First-principles data

r²SCAN+rVV10 run on one Nb atom on free-standing graphene with a divacancy whose 4 rim atoms are replaced by N and O in turn (remark: not checked against measurements; a trap on the path costs more to leave; leaving the opening costs more) finished: trans-sheet penetration energy barrier measured from the as-landed position = 0.78 eV
DFT-LDA run on bilayer of α-In2Se3-type Ga2Te3 (fourfold side down) on α-In2Se3-type Ga2Te3 (fourfold side up) in AcBbA CbBaC stacking, bottom-up stacking notation, uppercase anions (remark: not checked against measurements; rough, as the gap is nearly or fully closed; a layer's own planes slip at some shifts, so it may keep its form only by symmetry; a layer's own planes begin to slip between the stable stackings) finished: energy relative to AcBbA BaAcB stacking = -10.44 meV per unit cell
LAK on r²SCAN geometries run on a-Ga2O3, O atom (bonded to 3 Ga at 1.89 to 2.14 Å), melt-quench model no. 5, without defects (remark: such values missed their lab check; a learned potential made the glass) finished: ¹⁷O C_Q = 4.70 MHz
CCSD(T)//ωB97X-D3(BJ) run on gas-phase dissociative electron attachment e⁻ + Ti(iPr)Cl3 → Ti(iPr)Cl2⁻ (rearranged) + Cl (remark: not checked against measurements; some of this molecule's thresholds have a large triples correction) finished: E_th (thermochemical, 0 K) = 3.10 eV